1. KZn4P3 (space group R-3m), (11-20) surface, 8.0 Å film: LDA theoretical energy gap 0.98 eV
2. TiAg2Al (space group P4/mmm), (110) surface, 8.4 Å film: HSE06 theoretical energy gap 0.00 eV
3. rubidium lutetium fluoride (Rb3LuF6) (space group C2/m): HISS theoretical energy gap 8.92 eV
4. La2Pd2Zn (space group C2/m): HSE06 theoretical energy gap 0.00 eV
5. yttrium indium selenide (YInSe3) (space group P21/m): HSE12 theoretical energy gap 2.61 eV
6. hafnium tantalum tungsten silicide (HfTaW2Si2) (space group Fmm2), (110) surface plane, 8.7 Å thick: r2SCAN+SOC theoretical energy gap 0.00 eV
7. I2 O1 Th1 (space group R3m), atomically thin sheet, 1 monolayer: HSE12 theoretical energy gap 2.86 eV
8. lead cadmium sulfide (PbCd3S4) (space group Cm), (010) surface plane, 6.3 Å thick: HISS+SOC theoretical energy gap 2.56 eV
9. Hf4MnRh3 (space group P4/mmm), (110) surface, 11.4 Å film: HISS theoretical energy gap 0.00 eV
10. intermetallic Y3Rh2Au3(10-10) slab (space group P-62m), 18.5 Å thick: HISS theoretical energy gap 0.00 eV
11. indium bismuth sulfide (InBiS2), (100) thin film, film thickness ~12 Å, plane indexed on the ordered lattice, Te replacing the outermost S atoms: r2SCAN theoretical energy gap 0.00 eV
12. potassium lithium titanium sulfide (K2Li2TiS4) (space group P1): M11 theoretical energy gap 6.41 eV
13. BaCu4P2 (space group C2/m): PBEsol theoretical energy gap 0.00 eV
14. tetragonal Sr2FeReO6(100) slab, 11.0 Å thick: HSE06 (remark: doubtful) theoretical energy gap 1.09 eV
15. palladium chromium oxide (PdCrO4) (space group I41md): HISS (remark: doubtful) theoretical energy gap 1.68 eV
16. titanium aluminum oxide (Ti6Al2O) (space group P-3m1), (0001) surface plane, 9.3 Å thick: LDA theoretical energy gap 0.00 eV